Computed values

crystal, symmetry, case, method, remark, substitutional energy [eV]
trigonal ordered WS₁.₅Te₀.₅, "P3m1, No. 156", "substitutional P impurity at the S site (P_S) (site 2 of 6), substituted fraction x = 1/18", rev-vdW-DF2, -, 1.45
tetragonal LaIrAl₃, "I4mm, No. 107", "substitutional Gd impurity at the La site (Gd_La), substituted fraction x = 1/5", r2SCAN meta-GGA, -, 0.20
Zr6CuTe2, P31m, "Se substituting for Te, 1 in 12", PET-OMat-S (machine-learned potential), -, -0.42
AgHgSBr, Pmma, "P substituting for S, 1 in 8", MS-B86bl, doubtful: it includes the strain energy of another functional's geometry, 0.92
tetragonal La₂Rh₃ZnSi₄, "P4̄m2, No. 115", "substitutional Au impurity at the Rh site (Au_Rh) (5-fold site), substituted fraction x = 1/12", r2SCAN+rVV10, -, 0.62
Cu4InSb, F-43m, "Ge substituting for Sb, 1 in 4", PET-MAD-S 1.6+D3(BJ) (machine-learned potential), -, 0.04
HfS₂Cl₂, -, "substitutional I impurity at the Cl site (I_Cl) in a sheet, substituted fraction x = 1/12", DFT-LDA, doubtful: it includes the strain energy of another functional's geometry, 1.05
Sr2Cu4AlGe3, C222, "Ni substituting for Cu (site 3 of 3), 1 in 12", DFT (PBEsol), -, -0.41
SnSb2Te4, R-3m, "Al substituting for Sn, 1 in 4", r2SCAN-L, doubtful: it includes the strain energy of another functional's geometry, 0.34
orthorhombic SrTi₂Nb₂O₆, "Cmmm, No. 65", "substitutional N impurity at the O site (N_O) (3-fold site), substituted fraction x = 1/18", N12, doubtful: it includes the strain energy of another functional's geometry, 3.32
Ta5WC6, C2/m, "N substituting for C (next to 4 Ta and 2 W), 1 in 18", r2SCAN+SOC, doubtful: it includes the strain energy of another functional's geometry, -0.90
trigonal ordered Ga₀.₅Al₀.₅Te₀.₅S₀.₅, "P3m1, No. 156", "substitutional Sb impurity at the Te site (Sb_Te), substituted fraction x = 1/9", DFT-LDA, doubtful: it includes the strain energy of another functional's geometry, 1.16
hexagonal YCu₃Ga₂, "P6₃/mmc, No. 194", "substitutional Si impurity at the Ga site (Si_Ga), substituted fraction x = 1/12", r2SCAN+D3(BJ)-ATM, -, -0.28
rhombohedral ordered Cd₀.₂Hg₀.₆Zn₀.₂Te, "R3m, No. 160", "substitutional Sb impurity at the Te site (Sb_Te) (site 4 of 5), substituted fraction x = 1/20", HSE06 hybrid DFT, -, 1.80
tetragonal Cu₂InMnSe₄, "I4̄2m, No. 121", "substitutional Ti impurity at the Mn site (Ti_Mn), substituted fraction x = 1/4", r2SCAN meta-GGA, -, -1.06
orthorhombic Cu₂ZnSiS₄, "Pmn2₁, No. 31", "substitutional Cd impurity at the Zn site (Cd_Zn), substituted fraction x = 1/4", r2SCAN meta-GGA, -, 0.37
rhombohedral Ti₄SnTe₈, "R3̄m, No. 166", "substitutional Se impurity at the Te site (Se_Te) (4-fold site), substituted fraction x = 1/16", r2SCAN+D3(BJ)-ATM, -, -0.77
lithium niobate-type ZnGeO₃, -, "substitutional Fe impurity at the Ge site (Fe_Ge), substituted fraction x = 1/8", r2SCAN meta-GGA, -, 1.68
tetragonal BeAg₂SiS₄, "I4̄, No. 82", "substitutional In impurity at the Si site (In_Si), substituted fraction x = 1/5", r2SCAN meta-GGA, -, 1.33
trigonal Zr₆RuTe₂, "P31m, No. 157", "substitutional Br impurity at the Te site (Br_Te), substituted fraction x = 1/6", DFT (PBEsol), -, 1.30
trigonal TaW₃MoN₅, "P3m1, No. 156", "substitutional O impurity at the N site (O_N) (site 1 of 5), substituted fraction x = 1/20", r2SCAN+D3(BJ)-ATM, -, -0.07
rhombohedral Cd₆HgSe₇, "R3m, No. 160", "substitutional Zn impurity at the Cd site (Zn_Cd) (site 4 of 6), substituted fraction x = 1/18", DFT (PBEsol), doubtful: it relaxed to a cell whose proportions differ from the given one's by over 8%, -0.11
orthorhombic ordered GaP₀.₅As₀.₂₅Sb₀.₂₅, "P222₁, No. 17", "substitutional Si impurity at the As site (Si_As), substituted fraction x = 1/4", HSE06 hybrid DFT, doubtful: it includes the strain energy of another functional's geometry, 1.84
rutile VO₂, -, "substitutional La impurity at the vanadium site (La_V), substituted fraction x = 1/8", r2SCAN meta-GGA, doubtful, -1.01